First-principles data

SnIn2ZnP4 [I-42m, no. 121] was studied in r2SCAN, where its negative of the reaction energy for O2 uptake equals 6.40 eV per molecule and its O2 mass uptake (step 1) equals 23.8 %.